{"formula": "C vacancy near the SiO2/4H-SiC interface, with SiO2 on both polar faces", "case": "SiC side of interface 1 between Si-face 4H-SiC(0001) and SiO2, depth 3.8 Å, site with bonds to 4 Si", "xc": "HSE", "remark": "one site in one model; this method missed its lab check", "isotropic HFCC (29Si) of the atom with the largest spin population, charge state -1 [MHz]": -340.4}
{"formula": "regular Si-Si bond with added H and OH near the interface of nitrided SiO2 on Si(001)", "case": "1.2 Å on the silicon side of interface no. 1", "xc": "HSE", "remark": "one site in one model; its rebonding leaves an atom further out short of a bond; the defect moves or rebonds away from this site; this method missed its lab check", "isotropic HFCC (29Si) of the atom with the largest spin population, charge state -1 [MHz]": -121.3}
{"formula": "SiO2 on Si0.75Ge0.25(001) with the in-plane lattice parameter of the Si0.75Ge0.25 fixed to that of Si", "case": "Si dangling bond (backed by two Si and one Ge, a centre of the Pb family) near the interface, d_int = 0.9 Å (in Si0.75Ge0.25, from interface #1)", "xc": "HSE", "remark": "one site in one model; this method missed its lab check", "isotropic HFCC (29Si) of the atom with the largest spin population, charge state 0 [MHz]": -293.4}